orthorhombic rubidium lead antimonide (RbPbSb) (space group Imm2) by HSEsol => E_form -0.33 eV per atom
tetragonal copper mercury chloride (Cu₂HgCl₄) (space group P4̄2m) by HSE06 => E_form -0.67 eV per atom